Computed values

crystal	space group	method	formation energy [eV per atom]
Tb2Co2In	Cmmm	DFT-r2SCAN	-0.35